According to DFT (r2SCAN), a (010)-oriented FePd2Ni6 surface (space group C2/m, no. 12) (film thickness 3.6 Å) has a specific surface energy of 2.2 J/m². According to SG4, Sc5HfN4 (space group C2/m, no. 12) has a density of states within about 0.2 eV of the Fermi energy of 0.404 states/eV per atom. At the MACE-MPA-0 (machine-learned potential) level, PtPdTe4 (space group C2/m, no. 12) shows an average volume per atom of 26 Å³/atom. At the DFT-PBEsol level, CaAg2SiSe4 (space group I222) shows a G_H of 11.12 GPa, a Hill Young's modulus E_H of 30.80 GPa, a ν_VRH of 0.384, a longitudinal wave speed c_L in a polycrystal of 3.332 km/s, a S-wave velocity of the polycrystalline material of 1.445 km/s and a Θ_D (elastic) of 170.0 K. At the HISS level, Y3CuZn2 (space group P4/mmm, no. 123) shows a density of states within about 0.2 eV of the Fermi energy of 0.557 states/eV per atom. At the DFT (r2SCAN) level, a B-for-C substitution (BC) in Sn2Si5C (space group Pm, no. 6) (on 1 of 4 sublattice sites) shows an a-axis length of 6.649 Å, a b-axis length of 3.823 Å, a unit-cell parameter c of 6.870 Å, an average bond length at the dopant site (4 nearest neighbors) of 2.254 Å and a relative change in volume per atom of 0.289 %. At the hybrid DFT (HSE06) level, Au5Ag2In3 (space group C2/c, no. 15) shows a density of states within about 0.4 eV of the Fermi energy of 0.253 states/eV per atom. At the hybrid DFT (HSE06) level, a (100)-oriented WPd2 surface (space group Immm, no. 71) (film thickness 5.5 Å) shows a theoretical band-gap energy of 0.0 eV.